Computed values

## InGaZnO4 (space group P2/m), Sn on Ga's site next to interstitial H, with its cations ordered, net spin 1 μB at charge +1 and 0 μB at charge 0, in a metastable form at charge +1
DD-r2SCAN results
remark: one charge is never the lowest (negative U); the pair isn't bound at some charges; one vibration describes it poorly; such values missed their lab check
Huang–Rhys factor S for relaxation in charge state +1 from the geometry of charge state 0: 44
effective phonon energy ħΩ in charge state +1, along the +1/0 configuration coordinate: 25 meV
Huang–Rhys factor S for relaxation in charge state 0 from the geometry of charge state +1: 51
effective phonon energy ħΩ in charge state 0, along the +1/0 configuration coordinate: 33 meV
free-to-bound emission linewidth at 0 K (hole capture in charge state 0): 0.44 eV

## α-quartz silicon(IV) oxide, Fe interstitial defect, total magnetic moment 4 μB for q = +2 and 3 μB for q = +1
r2SCAN meta-GGA results
remark: one vibration describes it poorly; such values missed their lab check
Huang–Rhys factor S for relaxation in charge state +2 from the geometry of charge state +1: 47
effective phonon energy ħΩ in charge state +2, along the +2/+1 configuration coordinate: 15 meV
Huang–Rhys factor S for relaxation in charge state +1 from the geometry of charge state +2: 63
effective phonon energy ħΩ in charge state +1, along the +2/+1 configuration coordinate: 15 meV
spectral width of the emission at T = 0 K (e⁻ capture, initial q = +2): 0.52 eV

## beta-Si3N4 (space group P63/m), C on N's site, on the N site with 3 Si neighbours at a mean 1.73 Å, net spin 0 μB at charge +1 and 1 μB at charge 0
DD-r2SCAN results
remark: one vibration describes it poorly; such values missed their lab check
Huang–Rhys factor S for relaxation in charge state +1 from the geometry of charge state 0: 16
effective phonon energy ħΩ in charge state +1, along the +1/0 configuration coordinate: 67 meV
Huang–Rhys factor S for relaxation in charge state 0 from the geometry of charge state +1: 77
effective phonon energy ħΩ in charge state 0, along the +1/0 configuration coordinate: 47 meV
spectral width of the emission at T = 0 K (e⁻ capture, initial q = +1): 0.91 eV

## baddeleyite-type hafnium(IV) oxide, Hg dopant on a Hf site, spin-polarized, total moment 1 μB at charge state -3 and 0 μB at charge state -4, not the lowest-energy structure but a metastable one at charge state -4
r2SCAN meta-GGA results
remark: one charge is never the lowest (negative U); one vibration describes it poorly; such values missed their lab check
Huang–Rhys factor S for relaxation in charge state -3 from the geometry of charge state -4: 110
effective phonon energy ħΩ in charge state -3, along the -3/-4 configuration coordinate: 14 meV
effective phonon energy ħΩ in charge state -4, along the -3/-4 configuration coordinate: 18 meV

## baddeleyite (zirconium(IV) oxide), Ru dopant on a Zr site, total magnetic moment 0 μB for q = -2 and 1 μB for q = -3
HSE06 hybrid DFT results
remark: a lower electronic state was found; one charge is never the lowest (negative U); one vibration describes it poorly; such values missed their lab check
Huang–Rhys factor S for relaxation in charge state -2 from the geometry of charge state -3: 80
effective phonon energy ħΩ in charge state -2, along the -2/-3 configuration coordinate: 27 meV
effective phonon energy ħΩ in charge state -3, along the -2/-3 configuration coordinate: 24 meV

## 4H-carborundum, Be dopant on a C site, at the k site of the C sublattice, magnetization 2 μB (charge state +2) and 3 μB (charge state +1), metastable geometry in charge state +2
HSE06 hybrid DFT results
remark: it has rearranged away from the named sites; one charge is never the lowest (negative U); one vibration describes it poorly; such values missed their lab check
Huang–Rhys factor S for relaxation in charge state +2 from the geometry of charge state +1: 20
effective phonon energy ħΩ in charge state +2, along the +2/+1 configuration coordinate: 51 meV
Huang–Rhys factor S for relaxation in charge state +1 from the geometry of charge state +2: 15
effective phonon energy ħΩ in charge state +1, along the +2/+1 configuration coordinate: 75 meV
spectral width of the emission at T = 0 K (e⁻ capture, initial q = +2): 0.29 eV

## sapphire (aluminum(III) oxide), Hf dopant on an Al site, total magnetic moment 1 μB for q = 0 and 0 μB for q = -1
HSE06 hybrid DFT results
remark: one vibration describes it poorly; from an extrapolated curve; such values missed their lab check
Huang–Rhys factor S for relaxation in charge state -1 from the geometry of charge state 0: 39

## diamond cubic elemental silicon, Ta substitutional, total magnetic moment 0 μB for q = +1 and 1 μB for q = 0
r2SCAN meta-GGA results
remark: one vibration describes it poorly; such values missed their lab check
Huang–Rhys factor S for relaxation in charge state +1 from the geometry of charge state 0: 8.8
effective phonon energy ħΩ in charge state +1, along the +1/0 configuration coordinate: 12 meV
Huang–Rhys factor S for relaxation in charge state 0 from the geometry of charge state +1: 41
effective phonon energy ħΩ in charge state 0, along the +1/0 configuration coordinate: 11 meV
spectral width of the emission at T = 0 K (e⁻ capture, initial q = +1): 0.03 eV

## wurtzite aluminium nitride (space group P63mc), N antisite on the Al site, spin-polarized, total moment 1 μB at charge state +3 and 0 μB at charge state +2, not the lowest-energy structure but a metastable one at charge state +2
r2SCAN meta-GGA results
remark: one charge would lose its carrier to a band; one vibration describes it poorly; from an extrapolated curve; such values missed their lab check
Huang–Rhys factor S for relaxation in charge state +3 from the geometry of charge state +2: 51